Simulation summary

## bare (100) face of TiN vs. amorphous SiO₂ with 4.1 OH per nm², initial uptake of (1-ethyl-1,4-cyclohexadiene)(ethylbenzene)ruthenium after the inhibitor 3-hexyne (100 Pa; a full layer wherever it stays), precursor pressure at the surface 10 Pa
transition-state theory on optB88-vdW//r2SCAN+rVV10 (no better than guessing on published processes) results
remark: r2SCAN+rVV10 missed its lab check on sticking probabilities; first steps on ideal surfaces, not a film's selectivity; one patch of a glass that a learned potential made; the limits are for a further step that takes 1 s or no time; the reference surface relaxed to a lower form; the slab has a lower form; this approach missed its lab check on selectivity; uptake on SiO2 is rough; uptake on TiN(100) may be too low
lower limit of log10 of the uptake rate on TiN(100) over that on SiO2 (250 °C): -36.6
lower limit of log10 of the uptake rate on TiN(100) over that on SiO2 (350 °C): -31.5
upper limit of log10 of the uptake rate on TiN(100) over that on SiO2 (250 °C): -32.0
upper limit of log10 of the uptake rate on TiN(100) over that on SiO2 (350 °C): -25.7